Calculated properties

We ran PBEsol+U on a (001) slab of LaCrF6 [Fm-3m, no. 225] (thickness t = 8.4 Å) and found that its highest spin moment of any atom is 2.803 μB.
We ran r2SCAN on a (100) slab of Cs2MoOBr5 [I4mm, no. 107] (thickness t = 11.2 Å) and found that its highest spin moment of any atom is 0.475 μB.
We ran DD-RSH-CAM on Si substituting for Bi (site 3 of 3) in Bi3InS6 [Cm] (1 in 9) and found that its highest spin moment of any atom is 0.098 μB.
We ran HSE06 on SmLu3S8 [P1, no. 1] and found that its highest spin moment of any atom is 4.940 μB.
We ran r2SCAN on Mn3FeSn2F12 [C2, no. 5] and found that its highest spin moment of any atom is 4.394 μB.
We ran r²SCAN+rVV10 on a (110) slab of FrRbMnF6 [F-43m, no. 216] (thickness t = 6.3 Å) and found that its highest spin moment of any atom is 2.558 μB.
When a two-dimensional crystal of CoSb2F12 (cobalt(II) hexafluoroantimonate) [P-1, no. 2] (1L) is calculated with HSE06, the highest spin moment of any atom is 2.746 μB.
When nitrogen-site sulfur (site 1 of 3) in Hf3Cr2C2N3 [R3m, no. 160] (1 out of 12) is calculated with HSE06, the highest spin moment of any atom is 2.603 μB.